1. Cd₄PbS₅ (R3m, No. 160): r²SCAN V/N 27 Å3/atom
2. YScPdCu (F-43m): HSE06 V/N 20 Å3/atom
3. SrPdZn (P6̄m2, No. 187): AM05 V/N 23 Å3/atom
4. CsRbAu₂Se₂ (Amm2, No. 38): PET-MAD-S 1.6 (machine-learned potential) V/N 35 Å3/atom
5. Hf2Ti3Ir (R-3m): SCAN+rVV10 V/N 18 Å3/atom
6. Nb₂S₅ (P2₁/m, No. 11): rVV10 V/N 24 Å3/atom
7. Rb2TlPO4 (I-42m): HSE06 V/N 20 Å3/atom
8. MgCuO₂ (Cmme, No. 67), -3% uniaxial strain parallel to [010]: PBEsol V/N 9 Å3/atom
9. Cs2HfCl4Br2 (C2/m): PET-OMAD-S (machine-learned potential) V/N 32 Å3/atom
10. Cu2AgSbTe4 (C2/m): PBEsol V/N 24 Å3/atom
11. BaCdOS (P6₃mc, No. 186): PBEsol V/N 23 Å3/atom
12. 1T-HfS2 (P-3m1), +1% uniaxial strain along [1-100]: LDA V/N 21 Å3/atom
13. MgLa2 (Cmcm), +1% biaxial strain in the (001) plane: PBEsol V/N 32 Å3/atom
14. CsIrS₂ (R3̄m, No. 166): SevenNet-l3i5 (machine-learned potential) V/N 23 Å3/atom
15. Sc2TeSe3 (P1), -4.5% biaxial strain in the (010) plane: LDA V/N 23 Å3/atom
16. In3GaSbAs3 (R3m): r²SCAN V/N 29 Å3/atom